{"formula": "Sr2LuTaS6", "sg": "P21/c", "xc": "DFT-HSE06", "calculated band gap Eg [eV]": 1.37}
{"formula": "LaCuGe3", "sg": "I4mm", "xc": "DFT-r2SCAN", "ω_log (r2SCAN) [meV]": 10.9, "intrinsic London penetration depth [nm]": 43, "clean-limit coherence length (r2SCAN) [nm]": 422, "relative spread of the superconducting gap Δk across the Fermi surface in r2SCAN [%]": 46, "r2SCAN-calculated λ × mean-squared phonon energy [meV²]": 114}